Calculated properties

| compound | method | remark | result |
|---|---|---|---|
| lanthanum fluoride selenide (10-10) covered by barium zirconate (100) | r2SCAN+rVV10 with HSE06 band edges | - | ΔE_v (film relative to the substrate) -0.80 eV; ΔE_c (film relative to the substrate) 1.43 eV |
| film of crystalline zirconium nitride on a-ZrO2, with 4.5 O/nm² at the interface | DFT (r2SCAN) | a learned potential made the glass | work function of the metal surface exposed by separating the interface 5.506 eV |
| tellurium dioxide (101) covered by BeO2H2(001) | r2SCAN+rVV10 with HSE06 band edges | - | ΔE_v (film relative to the substrate) -1.32 eV; ΔE_c (film relative to the substrate) 2.16 eV |
| junction between Si1−xSnx (x = 0.0625) and Si1−xGex (x = 0.90625), pseudomorphic on Si(001) | HSE06+SOC | - | ΔE_c (second layer relative to the first layer) 0.368 eV; ΔE_v (first layer relative to the second layer) -0.701 eV; theoretical bandgap of the first layer 0.846 eV; theoretical bandgap of the second layer 0.513 eV |
| junction between cadmium sulfide and Zn0.5625Cd0.4375Se0.9375Te0.0625, pseudomorphic on InP(001) | HSE06+SOC | - | ΔE_c (second layer relative to the first layer) 0.252 eV; ΔE_v (first layer relative to the second layer) -0.668 eV; theoretical bandgap of the first layer 2.092 eV; theoretical bandgap of the second layer 1.676 eV |
| Ba3In2O6(001)/cubic zirconia(111) interface | r2SCAN+rVV10 | - | work of interfacial separation 0.93 J/m2; shortest film–substrate distance 2.14 Å; interface dipole -2.92 eV |
| ML molybdenum ditelluride with an a-Mg0.6Sc0.4O1.2 overlayer | dielectric-dependent PBE0 | a learned potential made the glass; this method failed its lab check | theoretical insulator band gap 5.871 eV |
| strontium/InGaAs2(110) interface | DFT (r2SCAN) | - | specific interface energy γ_i -2.39 J/m2 |
| I-42d AgInS2(110) on I-42d AgAlSe2(110), fit 3 | hybrid DFT (HSE06) | this method missed its lab check | ΔE_v (film relative to the substrate) -0.20 eV; ΔE_c (film relative to the substrate) -1.05 eV |
| junction between Si1−xGex (x = 0.90625) and gallium arsenide, pseudomorphic on GaAs(110) | HSE06+SOC | this method failed a lab check: barrier for electrons | ΔE_c (second layer relative to the first layer) 0.027 eV |
| niobium-germanium(111)/Ho2O2Se(0001) interface | r2SCAN+rVV10 | this method failed a lab check: work of separation | work of interfacial separation 1.95 J/m2 |
| tetragonal lead titanate (210)/barium peroxide (001) interface | r2SCAN+rVV10 | - | work of interfacial separation 1.13 J/m2; shortest film–substrate distance 1.90 Å; interface dipole 0.91 eV |
| AlGaAs2(100) [zincblende (110)] covered by tetragonal barium titanate (110) | r2SCAN+rVV10 with HSE06 band edges | - | ΔE_v (film relative to the substrate) -3.21 eV; ΔE_c (film relative to the substrate) -1.68 eV |
| F-43m ZnTe(110) on C2/m BiSe2(100) | r2SCAN+rVV10 | - | work of interfacial separation 0.83 J/m2; shortest film–substrate distance 2.41 Å; interface dipole 0.36 eV |
| film of AlPb on a-SiO2 | r2SCAN with HSE06 band edges | a learned potential made the glass; doubtful | p-SBH 5.403 eV |
| GST(0001) contacted by TiIr3(110) | r2SCAN+rVV10 with HSE06 band edges | this method failed a lab check: a barrier's change between two metals on one substrate | n-SBH -0.11 eV; p-SBH 0.44 eV |